Computed values

We ran DD-PBE0 on the O-site N dopant in a-In$_2$O$_3$ (at an O site originally bonded to In at 2.09 Å, In at 2.14 Å, In at 2.17 Å, Fermi level at the conduction band minimum, against ½N2 and ½O2) (remark: a learned potential made the glass; not checked against measurements, and a related check on crystals missed; one site in one model) and found that its formation energy at charge +1 is 4.38 eV and its formation energy at charge -1 is 4.13 eV.

We ran RPBE-D3//r²SCAN+rVV10 on SiMe3(OMe) adsorbed on hydroxylated α-Al2O3(0001), with 15.3 bridging OH per nm² (coverage 0.73 per nm², intact) (remark: not checked against measurements) and found that its adsorption energy, defined as E(adsorbate/surface) − E(surface) − E(free adsorbate) is -0.77 eV.

When fluorine replacing oxygen (F$_\text{O}$) in cubic CeO$_2$ (with chemical potentials relative to the elements of 0 eV for F and 0 eV for O) is calculated with r²SCAN with HSE06 band edges + a polaron self-interaction correction (remark: not checked against measurements), the formation energy in the 0 charge state with the Fermi level at the valence band maximum is -0.81 eV.

When Hf(NO3)4 adsorbed on non-crystalline HfO$_2$ with 6.7 surface OH groups per square nanometer (1.19 nm² cell) is calculated with rev-vdW-DF2//r²SCAN+rVV10 (remark: not checked against measurements; a lower, reacted state exists; one patch of a glass that a learned potential made), the molecular adsorption energy (negative if bound) is -2.03 eV.

When a free-standing 0.64 nm thick (10-10) film of hexagonal Co [P6$_3$/mmc, hexagonal] (6 atomic layers, both faces Co-terminated and cut 0.71 Å above the next layer, 300 K, current along [1-210]) is calculated with r²SCAN on rescaled PBEsol geometries (remark: not checked against measurements), the ballistic conductance per unit width for a Fermi level shift of -0.2 eV is 10.7 G₀/nm, the ballistic conductance per unit width for a Fermi level shift of -0.1 eV is 10.2 G₀/nm, the ballistic conductance per unit width for a Fermi level shift of +0.1 eV is 10.1 G₀/nm and the ballistic conductance per unit width for a Fermi level shift of +0.2 eV is 11.2 G₀/nm.

When Hf on Al's site at the antiphase boundary on (110) in cubic RuAl [Pm$\bar{3}$m, cubic] (with a shift of 1/2[1-11], after sliding sideways from the ideal structure) is calculated with PBEsol on r²SCAN geometries (remark: not checked against measurements), the ΔE$_{seg}$ (site adjacent to the fault plane, nearest position, negative = segregation favored) is -0.039 eV.

When a single Mo adatom at a close-packed step on Mo(110) with In in every other edge site is calculated with RPBE (remark: the same calculation in r2SCAN+rVV10 missed its lab check on barriers; the adatom is metastable, as it's lower once it enters or rearranges the surface; the added element's arrangement is assumed), the E$_d$ on the upper terrace (hop mechanism) is 0.563 eV, the activation energy for adatom hopping along the foot of the step is 0.812 eV, the step-down diffusion barrier via the hopping mechanism, relative to the upper-edge site is 2.000 eV, the additional step-edge barrier for hopping down, taken as descent saddle energy minus terrace saddle energy is 1.862 eV, the step-down diffusion barrier via atomic exchange, relative to the upper-edge site is 0.675 eV and the Ehrlich–Schwoebel barrier for exchange (step-descent saddle energy minus terrace saddle energy) is 0.537 eV.

We ran ωB97M-V/SMD//B3LYP-D4 on the aqueous cleavage of the B-N bond of B(OH)2-NHBH2 (a cluster model of boron nitride) by HF with H3O⁺ (3 further explicit waters, etchant at 1 mol/L, its parts already together, associative path) (remark: this method missed its lab check) and found that its electronic part (gas phase) of the Gibbs activation barrier at 25 °C is -16.5 kJ mol⁻¹, its continuum solvation contribution to ΔG‡ at 25 °C is 16.7 kJ mol⁻¹, its zero-point correction to the Gibbs free energy barrier at 25 °C is 7.5 kJ mol⁻¹, its thermal contribution to the activation enthalpy (excluding zero-point energy) at 25 °C is -0.2 kJ mol⁻¹ and its activation entropy term −TΔS‡ at 25 °C is 52.1 kJ mol⁻¹.

We ran ωB97X-D3(BJ) on gaseous PtMe2(cod) (name: (1,5-cyclooctadiene)dimethylplatinum) and found that its vibrational zero-point energy is 7.038 eV.

When the reaction Al(CH3CH(CH2)CH3)3Br* → Al(CH3CH(CH2)CH3)2Br* + CH3CH(CH2)CH3* on Al-terminated Al3Ta(110) is calculated with r²SCAN+rVV10//rev-vdW-DF2 (remark: this method puts whole depositions too far uphill), the ΔE$_{rxn}$ (species adsorbed separately) is -0.61 eV.

When P42/nmc-phase HfO$_2$ whose cation sites are 3.12% Mg and whose O sites are 1.56% vacant, the vacancies compensating the dopant (stress-free, one quasi-random Hf31MgO63 cell) is calculated with r²SCAN+rVV10 (remark: this method missed its lab check; the tetragonal cell is distorted, and is tetragonal only on average; the cell is held, and may deform if free; linear only in small fields), the tr(ε^S)/3 (static, relative) is 68.8, the smallest principal value of ε$_r$^S (static) is 18.6, the ε$_2$^S (static, ε$_1$^S ≤ ε$_2$^S ≤ ε$_3$^S, principal values) is 72.5 and the maximum principal static dielectric constant, strain-clamped is 115.2.

We ran ωB97X-D3(BJ) on gaseous WF5Cl (name: chloropentafluorotungsten) and found that its Hirshfeld charge q(W) is 0.91 e, its Hirshfeld charge on each F atom is -0.16 e and its Hirshfeld charge q(Cl) is -0.09 e.

We ran r²SCAN+rVV10 on Zn adatom on porous free-standing graphene lacking one six-atom ring, with 6 in-plane O atoms taking the place of the rim atoms (where it lands, in a periodic sheet of 66 atoms) and found that its work function Φ from the vacuum level on the atom's side is 4.20 eV.

We ran HSE06 hybrid DFT on a substitutional nickel impurity (Ni$_\text{Si}$) in diamond cubic Si (charge -1, spin 1/2, about Cs symmetry, nucleus: Ni with 4 Si at 2.23 to 2.27 Å, part of the defect and with the most spin) (remark: transition-metal guests' couplings missed their lab check; not the lowest state that a search found; the ground state is unsure; the orbital term is left out, and may be large) and found that its dipolar hyperfine parameter T for ⁶¹Ni (A$_∥$ = A$_{iso}$ + 2T) is 35.1 MHz.

We ran r²SCAN+rVV10 on a free-standing (010) film of 5 cation layers cut from β (C2/m) Ga2O3 (indexed on a 12.2 × 3.0 × 5.8 Å cell, bare) (remark: not checked against measurements; it may have no barrier to the lower form; only metastable; the k-mesh can miss a band edge) and found that its electron affinity from the bulk band edge for the surface with the higher vacuum level is 5.52 eV and its electron affinity E$_{vac}$ − E$_C$ (bulk E$_C$, lower of the two faces' vacuum levels) is 4.75 eV.

When ethanethiol adsorbed on NH$_2$/NH-terminated amorphous Si$_3$N$_4$ (4.3 NH$_2$/nm², 4.3 NH/nm²) (1.16 nm² cell) is calculated with transition-state theory on r²SCAN+rVV10 (remark: not checked against measurements; one patch of a glass that a learned potential made; the slab has a lower form), the Arrhenius E$_a$ for molecular desorption at 250 °C is 0.57 eV, the lg(A/s⁻¹) for desorption of the undissociated molecule, T = 250 °C is 16.5, the log10 k$_{des}$ (k$_{des}$ in s⁻¹) for desorption of the intact molecule at 150 °C is 9.7, the log10 k$_{des}$ (k$_{des}$ in s⁻¹) for desorption of the intact molecule at 250 °C is 11.1, the log10 k$_{des}$ (k$_{des}$ in s⁻¹) for desorption of the intact molecule at 350 °C is 11.9 and the log10 k$_{des}$ (k$_{des}$ in s⁻¹) for desorption of the intact molecule at 450 °C is 12.5.

We ran rev-vdW-DF2//r²SCAN+rVV10 on dicarbonyl(methylcyclopentadienyl)(nitrosyl)molybdenum adsorbed on a full inhibitor layer of butanethiol (bound by BuSH → C4H9S* + ½ H2; 5.6 per nm²), less one molecule per cell, on bare TiN(100) (1.78 nm² cell) (remark: not checked against measurements; the reference layer relaxed to a lower form) and found that its molecular adsorption energy (negative if bound) is -0.48 eV.

We ran HSE06 on r²SCAN geometries on an In atom (bonded to 5 O at 2.06 to 2.23 Å) in amorphous InGaZnO_x (In/Ga/Zn molar ratio 4/2/3) (defect-free, quenched sample 6) (remark: such values missed their lab check, which had only other elements; a learned potential made the glass; the sign means little, as η is near 1) and found that its ¹¹⁵In quadrupolar coupling constant C_Q is -150 MHz.

When SiCl$_2$N(CH$_3$)$_2$* → N(CH$_3$)$_2$* + SiCl$_2$* on Ru/Si-terminated RuSi(110) with the CsCl structure is calculated with rev-vdW-DF2 (remark: not checked against measurements), the ΔE$_{rxn}$ (species adsorbed separately) is 0.72 eV.

We ran scalar-relativistic r²SCAN on an isolated neutral Ar–Os atom pair (lowest electronic state found, the interaction energy over the bare nuclei's repulsion) (remark: not checked against measurements; lacks spin-orbit coupling, which matters here) and found that its V(r)/[Z₁Z₂e²/(4πε₀r)] at a separation of 1.6 Å is 0.000878, its V(r)/[Z₁Z₂e²/(4πε₀r)] at a separation of 1.8 Å is 0.000439, its V(r)/[Z₁Z₂e²/(4πε₀r)] at a separation of 2 Å is 0.000240, its V(r)/[Z₁Z₂e²/(4πε₀r)] at a separation of 2.2 Å is 0.000120, its V(r)/[Z₁Z₂e²/(4πε₀r)] at a separation of 2.4 Å is 5.99e-05 and its V(r)/[Z₁Z₂e²/(4πε₀r)] at a separation of 2.6 Å is 2.89e-05.

When an aluminum vacancy (V$_\text{Al}$) in trigonal Ni$_2$Al$_3$ [P$\bar{3}$m1, trigonal] (site of multiplicity 2 and symmetry 3m.) is calculated with PBEsol + dilute-defect thermodynamics with r²SCAN vibrations (remark: the same calculation in r2SCAN missed its lab check on diffusion in compounds), the log10 of the equilibrium defect site fraction (per lattice site) at 400 °C, on-stoichiometry is -21.4, the base-10 logarithm of the equilibrium number of defects per lattice site at 400 °C in off-stoichiometric material with 0.2 at.% excess aluminum is -22.0 and the base-10 logarithm of the equilibrium number of defects per lattice site at 400 °C in off-stoichiometric material with 0.2 at.% excess nickel is -20.5.

We ran r2SCAN meta-GGA on fluorine replacing carbon (F$_\text{C}$) in 4H-SiC [P6$_3$mc, hexagonal] (4H polytype, charge +1, Cs symmetry, atom: the defect's F, with 2 Si as neighbours) and found that its on-site IFC along the stiffest principal axis (rest of the lattice fixed) is 10.4 eV/Å², its on-site IFC (intermediate axis, other atoms fixed) is 7.81 eV/Å² and its smallest eigenvalue of the on-site force-constant matrix with all other atoms held fixed is 4.48 eV/Å².

We ran rev-vdW-DF2 on substitutional NO on the Te site in a freestanding 2H-MoTe$_2$ monolayer (remark: not checked against measurements) and found that its formation energy when neutral (from N2 gas, O2 gas and solid Te) is -0.14 eV.

When a (311) twin boundary in C54-structured TiSi$_2$ (with a the shortest axis and c the longest) is calculated with DFT (PBEsol) (remark: not checked against measurements), the W$_{sep}$ is 3.11 J m⁻².